the reaction SiH2Cl2* → SiH2Cl* + Cl* on Co/Si-terminated CoSi(100) | harmonic transition-state theory on rev-vdW-DF2 (remark: this method missed its lab check on barriers; it probably has a faster way to split) | log10 of the forward rate constant in s⁻¹ (200 °C): 8.5 | log10 of the forward rate constant in s⁻¹ (300 °C): 9.3 | log10 of the forward rate constant in s⁻¹ (400 °C): 9.9 | log10 of the backward rate constant in s⁻¹ (300 °C, per site at unit coverages): 7.6 | log10 of the reaction probability per collision from the gas (300 °C): 0.0
TiO2 in the rutile structure with Ti partially replaced by Al and Ta (4 and 4, respectively, in 8 formula units), lowest arrangement found, stress-free, space group P-421m, the ideal rutile cell's axes a ≤ b, single domain at 0 K and fixed strain | LDA (remark: the same calculation in r2SCAN+rVV10 missed its lab check; undoped rutile TiO2 comes out much too soft) | mean static permittivity: 26.6 | static permittivity along a: 30.9 | static permittivity along b: 30.9 | static permittivity along c: 18.0
amorphous Al2O3 with 7.2 OH per nm², reaction O-H* + HfCl4 → O-HfCl3* + HCl at a full inhibitor layer of ethanol (bound by EtOH + OH* → C2H5O* + H2O; 5.4 per nm²), less one molecule per cell,, 1.11 nm² cell, gas at 10 Pa | transition-state theory on r2SCAN+rVV10 (remark: not checked against measurements; one patch of a glass that a learned potential made; the slab has a lower form; with estimated vibrations) | Arrhenius activation energy of the reaction from the adsorbed state (250 °C): 0.95 eV | log10 of the prefactor of the reaction from the adsorbed state in s⁻¹ (250 °C): 13.1 | log10 of the rate constant of the reaction from the adsorbed state in s⁻¹ (250 °C): 4.0 | log10 of the reverse rate constant in s⁻¹ (250 °C): 12.5 | log10 of the reaction probability per collision (250 °C): -0.1
silicon vacancy on the silicon-terminated (112) face of LaSi2 in the ThSi2 structure, non-reconstructed surface, lowest-γ termination | RPBE + transition-state theory with r2SCAN vibrations (remark: the same calculation in r2SCAN missed its lab check on pure metals' adatoms; a lower path may exist; this ideal face wouldn't be stable in equilibrium) | log10 of the defect's own diffusion coefficient in cm²/s at 300 °C (along [-110]): -27.9 | log10 of the surface mass-transport diffusivity δD in cm³/s at 100 °C (along [-110], stoichiometric crystal): -62.0 | log10 of the surface mass-transport diffusivity δD in cm³/s at 300 °C (along [-110], stoichiometric crystal): -43.4 | log10 of the surface mass-transport diffusivity δD in cm³/s at 400 °C (along [-110], stoichiometric crystal): -38.2